[r2SCAN+rVV10] OH-terminated α-cristobalite SiO2(101) bearing 4.9 single Si–OH groups per square nanometer, C atom (in a molecule with no bond to the surface; bonded to 3 H and C; one of 3 alike) of intact adsorbed Sb(OEt)3, coverage 0.61 per nm²: d_C-H = 1.09 Å, C-C bond distance = 1.51 Å, z − z(top heavy atom of the adsorbate-free surface) = 2.9 Å